Computed values

r2SCAN gives a neutral Cd-site vacancy (site 6 of 6) in orthorhombic Cd$_2$SSe [Pmm2] (32-atom host supercell) an average outward relaxation of the first-neighbor shell around the defect of -0.223 Å and a maximum displacement of a host atom from its unrelaxed position of 0.238 Å.

r2SCAN gives Cd3Zn2S5 [Cm] a m$_e$* of 0.17 m_0.

HSE06 gives a neutral Cu-on-Ga antisite (5-fold site) in Ca2Cu4ZnGa3 [P-4m2] (30-atom cell, from the pure elements) (remark: doubtful: it includes the strain energy of another functional's geometry) an E$_{form}$ of 0.84 eV.

r2SCAN predicts that monoclinic Mn$_2$VZrHf$_2$Si$_4$ [Cm] has an E$_f$ of -0.57 eV per atom.

HSE06+D3 gives triclinic HgPF$_6$Br [P1] a calculated energy gap of 3.25 eV.

HSE06 gives cubic IrSbTe(001) [P2$_1$3] (film thickness 6.4 Å) a surface energy per unit area of 1.05 J m⁻².

r2SCAN predicts that a Na-for-Li substitution in cubic CdLiRb$_2$F$_6$ [Fm$\bar{3}$m] (1-in-4 replacement) has an energy of substitution of 0.41 eV.

PBEsol gives a Co-for-Ga substitution in rock-salt GaN [Fm$\bar{3}$m] (25% Co substitution) (remark: doubtful: the moment doesn't fit the electron count, so bands are partly filled on this k-mesh) a net spin magnetisation per cell of 0.774 μB and a maximum local spin moment of 0.760 μB.

HSE06 gives hexagonal Ir$_3$VCa$_2$(10$\bar{1}$0) [P6$_3$/mmc] (film thickness 9.5 Å) (remark: doubtful: it includes the strain energy of another functional's geometry) a surface energy per unit area of 1.55 J m⁻².

PET-OMat-S (machine-learned potential) gives a neutral Ca interstitial in Ca2Ag [Pnma] (24-atom cell, Ca-rich) an E$_{form}$ of 1.51 eV.

MVS gives Sb substituting for Se in a sheet of MoSSe (1 in 12) a net spin magnetisation per cell of 1 μB and a maximum local spin moment of 0.265 μB.

HSE06 predicts that a Sb-for-P substitution (site 4 of 8) in rhombohedral GaIn$_3$P$_4$ [R3m] (1-in-24 replacement) has an energy of substitution of 0.75 eV.

LDA predicts that trigonal AsSeCl [P3m1] has a calculated minimum direct energy gap of 1.119 eV.

r2SCAN+SOC predicts that Ta substituting for Sc in ScAgGa [P63/mmc] (1 in 12) has a mean density of states in a window of roughly ±0.4 eV centred on E$_F$ of 0.501 states/eV per atom.

optB88-vdW gives monoclinic Bi$_4$In$_2$Ba$_3$(010) [C2/m] (film thickness 4.9 Å) (remark: doubtful: it includes the strain energy of another functional's geometry) a surface energy per unit area of 0.55 J m⁻².

GAM predicts that a neutral Ni-on-Pd antisite defect (next to 4 Ni, 4 Pd and 4 Sn) in orthorhombic Sn$_2$Ni$_3$Pd$_3$ [Pmmm] (32-atom supercell, elemental reference states) (remark: doubtful: it includes the strain energy of another functional's geometry) has an E$_{form}$ of 0.29 eV.

PBEsol gives a Re-for-Ta substitution in monoclinic TaScSr$_2$O$_6$ [C2/m] (1-in-4 replacement) a net spin magnetisation per cell of 2 μB.

r2SCAN gives tetragonal RhCs$_4$O$_4$ [I4/m] (remark: not the ground state) a magnetization M of 0.33 μB per atom.

PBEsol+DMFT gives Ag substituting for Ni in NiP2 [Pnnm] (12.5% Ag) a largest local d moment surviving at long times in the paramagnet of 0.055 μB and a largest unscreened (instantaneous) d-shell local moment of 1.042 μB.

r2SCAN+rVV10 predicts that monoclinic V$_2$NiCuO$_7$ [Cc] has an E$_f$ of -1.98 eV per atom.

HSE12s gives Au2Cu3InSn6 [R-3] a calculated energy gap of 0.00 eV.

LDA gives a Fe-for-Al substitution (next to 1 C and 3 N) in rhombohedral Al$_8$C$_3$N$_4$ [R$\bar{3}$m] (1-in-24 replacement) (remark: doubtful: it includes the strain energy of another functional's geometry) an energy of substitution of 3.55 eV.

r2SCAN+SOC predicts that La4Cu8Ge2Sb5P [I-42m] (remark: doubtful: it includes the strain energy of another functional's geometry) has an E$_f$ of -0.63 eV per atom.

LDA predicts that a 2D slab of monoclinic GaAgP$_2$S$_6$ [C2] (2 ML) (remark: doubtful) has a direction-averaged hole mass m$_h$ (harmonic mean) of 0.734 m_0.